Simulation summary

compound	space group	case	theory	result
MgMoIr₂	P4/mmm	-	TM	E_f -0.3 eV/atom
In₄GaN₅	Imm2	-	DFT-r2SCAN	lowest zone-centre optic mode frequency (negative when imaginary) 77.94 1/cm
MoNb2W3	P4/mmm	-	HISS	compression modulus 284 GPa
Sc₃Rh₂In₃	P6̄2m	-	TM	mean atomic volume 19 Å3/atom
Ag₂Ga₂SeSTe₂	P1	-	MS-PBEl	mean atomic volume 27 Å3/atom
Sr₂K₂AsPO₈	Amm2	-	DFT-HSE06	calculated direct band gap 5.878 eV
Hf₃Al₂B₄	R32	ε_[11̄00] = +1.6%, uniaxial	DFT-HSE06	N(E) within ~0.2 eV of E_F 0.111 states/eV per atom; E_strained − E_unstrained 3.006 meV atom⁻¹; uniaxial stress (+ tensile, − compressive) 4.898 GPa
Ba₃SrO₄	Cmmm	-	DFT-HSE06	mean atomic volume 20 Å3/atom
Sc₂Si₄O₁₁	P1̄	-	r2SCAN+D3(BJ)	volumetric mass density 2.588 g/cm^3; average nearest-neighbor distance ⟨d_NN⟩ 1.663 Å; lattice parameter a 5.286 Å; cell length b 5.289 Å; unit-cell edge length c 9.842 Å; mean Sc-site bond distance (CN = 5) 2.004 Å
Zr6Si2P	P-62m	-	DFT-r2SCAN	phonon-limited basal-plane resistivity at 300 K 62.68 micro-ohm cm; phonon contribution to the c-axis resistivity at 300 K 14.39 micro-ohm cm; electron-phonon coupling constant λ 0.154; electronic mean free path ℓ at 300 K 12.41 nm
LaAuN	P4/nmm	-	AM05	N(E) within ~0.2 eV of E_F 0.329 states/eV per atom
CaLaPd	I4mm	-	MACE-MPA-0 (machine-learned potential)	compression modulus 31 GPa
SnGeTe₂	Pm	-	DFT (LDA)	mean atomic volume 28 Å3/atom
Ga2Al4P3N3	P3m1	-	DFT-r2SCAN	mean atomic volume 15 Å3/atom
La₂Ag₄ZnIn₃	Amm2	shear strain of +4.5% between the [100] and [010] directions	DFT-r2SCAN	average nearest-neighbor distance ⟨d_NN⟩ 2.779 Å; shortest La–neighbor distance in the first coordination shell 3.410 Å; distance from lanthanum to the furthest atom in its first coordination sphere 4.234 Å
YFe₂GeSi	I4mm	under biaxial strain of +0.75% in the (001) plane	MACE-MPA-0 (machine-learned potential)	lowest zone-centre optic mode frequency (negative when imaginary) 110.8 1/cm